Calculated properties

* low-density amorphous InGaZnO4 (5.53 g/cm³), O atom (bonded to 2 In and 1 Zn; 3.75 Å from the defect) at interstitial H (charge -1; as a hydroxyl; nearest metals In at 2.5 Å, Ga at 2.5 Å, Ga at 2.6 Å, Zn at 2.6 Å and In at 3.1 Å): LAK on r²SCAN geometries (remark: such values missed their lab check; a learned potential made the glass; metals trap two of the electrons, and in HSE06 such forms are almost never as stable as charge +1; includes a lasting rearrangement of the glass) ¹⁷O NMR quadrupolar coupling parameter C_Q 4.74 MHz